[hybrid DFT (HSE06)] MgZnSe2 in P-4m2, Ni on Mg's site, an ordered alloy, with the pure elements as reservoirs (remark: a hybrid suits this metal reservoir poorly; not checked against measurements): midgap formation energy = 1.82 eV, favoured charge state with the Fermi energy at the middle of the band gap = 0.00 e, formation energy at the VBM for charge state +1 = 1.80 eV, formation energy at the VBM for charge state 0 = 1.82 eV, formation energy at the VBM for charge state -1 = 4.08 eV
[DFT (r2SCAN)] zirconium disilicide (ZrSi₂) in Cmcm, cobalt diffusing by the vacancy mechanism, Zr-site substitution with a V_Zr partner, c < a < b setting (remark: not checked against measurements; activation energies built on it missed their lab check): migration energy along [100] = 3.51 eV, upper bound on the migration barrier within the (010) plane = 3.67 eV, upper bound on the migration barrier for three-dimensional diffusion = 5.22 eV, highest saddle-point energy for solute jumps, relative to the most stable solute–vacancy pair = 2.45 eV
[LAK on r2SCAN geometries] a-InGaO (In:Ga = 1:2), Ga atom (bonded to 5 O; 2.64 Å from the defect) at interstitial H (charge +1; as a hydroxyl; nearest metals Ga at 2.5 Å, Ga at 2.6 Å, Ga at 2.8 Å, Ga at 2.9 Å and In at 3.1 Å) (remark: such values missed their lab check; a learned potential made the glass; includes a lasting rearrangement of the glass): ⁷¹Ga quadrupole coupling constant (C_Q) = 15.6 MHz
[r2SCAN on r2SCAN+rVV10 geometries] Ru(0001) (clean surface), reacted WCl6 (split into Cl4W (on Ru) and 2 × Cl (on Ru)), surface coverage 0.99 nm⁻² (remark: other products may be lower): WF after adsorption = 5.13 eV
[ωB97X-D3(BJ)] gaseous RhO(hfac)(CO), hfac: hexafluoroacetylacetonate: electric dipole magnitude = 1.78 D
[HSE06 on r2SCAN geometries] a-InGaZnO (In:Ga:Zn = 2:3:1), O atom (bonded to 1 In and 2 Ga; 3.70 Å from the defect) at interstitial H (charge +1; as a hydroxyl; nearest metals Ga at 2.4 Å, Ga at 2.6 Å, In at 2.7 Å, Ga at 2.8 Å and Ga at 3.0 Å) (remark: such values missed their lab check; a learned potential made the glass): ¹⁷O NMR quadrupolar coupling parameter C_Q = 4.58 MHz
[rev-vdW-DF2] solid Mn2(C9H20N3)2(hmds)2 (C9H20N3 has SMILES CCN(CC)C(=[N-])N(CC)CC), molecular solid crystallizing in P1̄, primitive cell containing 2 formula units (remark: the crystal's bond lengths may be wrong, to judge by measurements): mean Mn-N bond length = 1.979 Å, mean bridged Mn-Mn distance = 2.634 Å, shortest intermolecular H···H distance = 2.11 Å, shortest intermolecular C···H distance = 2.75 Å, shortest intermolecular C···C distance = 3.61 Å
[DFT (r2SCAN)] 4H-silicon carbide, Ga_Si–Oᵢ, 4H polytype, +1 charge state, Si site with 4 C neighbors at 1.88–1.89 Å and C site with 4 Si neighbors at 1.88–1.90 Å (remark: such values missed their lab check): initial-state ΔEB(Si 2p) w.r.t. perfect crystal (one atom at r = 2.9 Å from defect center, higher-valued of 2 site types at this r) = 0.44 eV, initial-state Si 2p core-level shift ΔEB with respect to the perfect crystal for the atom at 3.0 Å from the defect centre = 0.45 eV, initial-state contribution to the C 1s XPS binding-energy shift from the pristine crystal, averaged over 2 atoms 3.3 Å from the defect centre = 0.62 eV, initial-state contribution to the Si 2p XPS binding-energy shift from the pristine crystal, averaged over 2 atoms 3.6 Å from the defect centre = 0.20 eV, initial-state contribution to the C 1s XPS binding-energy shift from the pristine crystal, averaged over 2 atoms 3.7 Å from the defect centre = 0.53 eV, initial-state Si 2p core-level shift ΔEB with respect to the perfect crystal for the atom at 3.9 Å from the defect centre = 0.40 eV
[r2SCAN molecular dynamics] Mo(110)-(2×1)-O, 0.5 ML O in threefold hollow sites, one impact of a neutral 50 eV Ar atom, vertical incidence, aimed 0.1 Å from the highest Mo, line passing 1.77 Å from an O at z = +1.1 Å and 1.78 Å from an O at z = +1.1 Å (z up from the top), slab 0 K (remark: not checked against measurements; one trajectory, not a mean): number of unrestored bonds in the slab between the remaining atoms, after relaxing = 4, number of bonds formed anew between the slab's remaining atoms, relaxed structure = 4
[rev-vdW-DF2] reaction Ir(EtCp)(chd)* → Ir(cyclo[C(CH2CH2)CHCHCHCH])(chd)* + H* on Ir(100), chd: 1,3-cyclohexadiene: breaking C-H bond distance at the TS = 1.42 Å, magnitude of the TS imaginary frequency with the slab atoms held fixed = 723 cm⁻¹, net adsorbate charge at the transition state from Bader analysis = 0.14 e, zero-point energy correction to the forward activation energy = -0.20 eV
[r2SCAN+rVV10] wurtzite Zn0.67Mg0.33O with Sc on 12.5% of the cation sites and compensating vacancies on 6.25% of the cation sites, stress-free, one quasi-random Zn23Mg16Sc6O48 cell (remark: not checked against measurements; functionals disagree widely): k_t² = 51.3 %
[hybrid DFT (HSE06)] an N vacancy near the interface of SiO2 on GaN(1-100), 4.4 Å into the GaN from interface 1, at a site bonded to 4 Ga (remark: one site in one model): net spin magnetic moment in charge state -1 = 0.00 Bohr magnetons, R_min(Ga-Ga) across the vacancy (charge -1) = 2.66 Å
[DFT-PBEsol] ZrO₂ in the antipolar Pbca structure with a cation-site Ce doping level of 12.5%, film constrained in plane to the (001) net of the polar phase, biaxially strained by 0%, own lowest-energy orientation, alloy modeled by one Zr₂₈Ce₄O₆₄ SQS (remark: not checked against measurements): energy difference from the polar Pca2_1 film, E − E_film(Pca2_1) = -1.2 meV per formula unit
[r2SCAN with half a core hole] a-InGaZnO (In:Ga:Zn = 3:2:1), O atom (neighbours Ga at 1.86 Å (which has 4 O), Ga at 1.98 Å (5 O), In at 2.18 Å (6 O), In at 2.26 Å (5 O); 3.97 Å from the defect) at an O vacancy (charge 0; the missing O was bonded to 2 In and 1 Ga; nearest metals In at 1.7 Å, In at 1.9 Å, Ga at 2.6 Å, Ga at 3.1 Å and Ga at 3.4 Å), 1 eV broadening applied, energy calibrant: measured ZnO peak (remark: not checked against measurements; a learned potential made the glass): O K-edge absorption cross section at the 1st of 4 peaks = 1.17 Mb, O K-edge XAS intensity at the top of peak 2 of 4 (as a cross section) = 0.91 Mb, O K-edge XANES intensity at the top of peak 3 of 4 (as a cross section) = 0.87 Mb, maximum cross-section of the 4th of 4 peaks in the O K-edge absorption spectrum = 0.79 Mb
[transition-state theory with Eckart tunneling on CCSD(T)//ωB97X-D3(BJ)] SiH₂I₂ + BCl₃ → SiHClI₂ + BHCl₂ (gas-phase ligand exchange) (remark: not checked against measurements; its basis overbinds saddles with such heavy atoms, so the barrier is probably too low): log10 rate constant (cm3 molecule-1 s-1, 100 °C, high-P limit) = -28.6, log10 rate constant (cm3 molecule-1 s-1, 200 °C, high-P limit) = -25.7, log10 rate constant (cm3 molecule-1 s-1, 300 °C, high-P limit) = -23.8, log10 rate constant (cm3 molecule-1 s-1, 400 °C, high-P limit) = -22.5
[LAK on r2SCAN geometries] amorphous In-Zn oxide (In:Zn = 5:1), O atom (bonded to 2 In and 2 Zn; 3.59 Å from the defect) at an O vacancy (charge +2; the missing O was bonded to 3 In and 1 Zn; nearest metals In at 2.2 Å, In at 2.3 Å, Zn at 2.7 Å, In at 2.7 Å and In at 3.4 Å) (remark: such values missed their lab check; a learned potential made the glass): ¹⁷O NMR quadrupolar coupling parameter C_Q = 1.15 MHz